BaSb2 (P21/m) by PBE => calculated density 5.84 g/cm^3, energy relative to competing phases -7 meV/atom, cohesive energy 3.17 eV per atom, total DOS at the Fermi energy 0.137 per eV per atom
KMnO4 (I41/a, no. 88) by HSE06 => calculated energy band gap 3.1 eV
AuBaC3N3 (P21/m, no. 11) by r2SCAN => calculated density 4.60 g/cm^3, energy relative to competing phases 226 meV/atom, cohesive energy 5.58 eV per atom
FeO3Rb2 (Cmcm, no. 63), double counting: following, kelvin: 600 by PBEsol+DMFT at 600 K => magnetic-ion character at the poorer band edge in DMFT, set to 0 if gapless or if a wide band determines the gap 37 %
BaHfWO6 (P312) by r2SCAN => calculated density 6.95 g/cm^3, energy relative to competing phases 87 meV/atom, cohesive energy 6.81 eV per atom
Co2MnO4Zn (Pm, no. 6) by LDA+U => spin-spiral twist rate from the generalised Bloch theorem 249 ° per nm
Ca6FeN5 (P63/mcm, no. 193) by r2SCAN (remark: the magnetic order is undecided) => largest atom-resolved magnetic moment 2.16 μB, saturation magnetisation μ_0M_s 0.00 T
BaIn2Te4 (Cccm, no. 66), temperature: 300 by Boltzmann equation in r2SCAN => isotropic average of the lattice thermal conductivity tensor at 300 K (Boltzmann transport, r2SCAN meta-GGA) 1.25 W/(m K), minimum principal component of κ_ph(300 K) from the BTE at the r²SCAN level 0.98 W/(m K), anisotropy factor κ_lat(max)/κ_lat(min) at T = 300 K from the BTE with the r2SCAN meta-GGA 1.83, average phonon broadening relative to mode frequency at 300 K from the BTE with the r2SCAN functional 1.8 %, proportion of κ_L due to wave-like phonon tunnelling at 300 K (Boltzmann equation, r2SCAN) 5 %
CIY2 (P63/mmc, no. 194) by r2SCAN => bulk modulus B_0 72 GPa
AgGa3Gd2 (P3m1, no. 156) by r2SCAN => calculated density 8.20 g/cm^3, energy relative to competing phases 34 meV/atom, cohesive energy 3.84 eV per atom, total DOS at the Fermi energy 0.21 per eV per atom
Cs5Cu4O9 (Immm, no. 71) by r2SCAN => largest atom-resolved magnetic moment 0.89 μB, saturation magnetisation μ_0M_s 0.00 T, energy of the lowest non-ferromagnetic order relative to the ferromagnetic state -56 meV per magnetic atom
chalcopyrite As2BeGe by r2SCAN+rVV10 => ΔE_f -0.2 eV per atom
Na2TiTeO6 (P21/c) by r2SCANh => magnetic moment per atom 0.0 Bohr magnetons per atom
FeO6OsSr2 (P4/m, no. 83) by r2SCAN+U => atomic volume 12 A^3/atom
GeS2Sn (Pm, no. 6) by optB86b-vdW => atomic volume 22 A^3/atom
ceria (CeO2) by r2SCAN => calculated density 7.11 g/cm^3, cohesive energy 6.94 eV per atom [experiment: density 7132 kg/m³ (296 K)]
C2MnTb (Amm2, no. 38) by r2SCAN => ΔE_f -0.4 eV per atom
Cl4HN (P-1, no. 2) by HSE06+D3 => ΔE_f 0.0 eV per atom
BaO7SrTa2 (Immm, no. 71) by r2SCAN => ΔE_f -3.3 eV per atom
AlGeNi2Si2 (R3m, no. 160) by r2SCAN => calculated energy band gap 0.0 eV
Ti2Fe3Be (P63/mmc) by r2SCAN => magnetic moment per atom 0.5 Bohr magnetons per atom
Fe2LaO8Si2 (P1, no. 1) by r2SCAN+U => atomic volume 14 A^3/atom
CeFe8Ni4 (I4/mmm) by r2SCAN => calculated density 8.15 g/cm^3, energy relative to competing phases 52 meV/atom, cohesive energy 4.69 eV per atom, total DOS at the Fermi energy 0.72 per eV per atom
CuNNa2 (C2/c, no. 15) by HSE06 => calculated minimum vertical gap between the valence and conduction bands 1.36 eV, calculated density 3.37 g/cm^3
tetragonal As2BaNi2 (I4/mmm, no. 139) by r2SCAN+rVV10 => ΔE_f -0.8 eV per atom
Li2FeOSe (I4/mmm) by r2SCAN => calculated density 4.34 g/cm^3, cohesive energy 4.04 eV per atom
F6MnTc (P2/c, no. 13) by r2SCAN => calculated density 4.11 g/cm^3, energy relative to competing phases 53 meV/atom, cohesive energy 4.46 eV per atom
NaNi2O4 (R-3m, no. 166) by r2SCAN+U => ΔE_f -1.1 eV per atom
Bi2Cd2Sn (P-3m1, no. 164) by r2SCAN => atomic volume 36 A^3/atom
Cl2Zn (P42/nmc, no. 137) by HSE06 => calculated minimum vertical gap between the valence and conduction bands 5.44 eV
CsI3Sn (Pnma, no. 62) by PBE => ΔE_f -1.0 eV per atom
CrF4Na2 (P21/c, no. 14) by r2SCAN => ΔE_f -2.9 eV per atom